Q: What does HSE06 with spin-orbit coupling where it matters, at 300 K give for Sc2Ge2O7 (Fd-3m) (carriers: electrons)?
A: The n-type DOS effective mass m_d* at the HSE06 level is 5.89 m_e.

Task: estimate the r2SCAN+U+rVV10 result for a (0001) slab of Re2SnNi2TeO14 (P3, no. 143).
Answer: semilocal ionisation potential IP = E_vac − E_V 9.25 eV and electron affinity χ from a semilocal functional 5.90 eV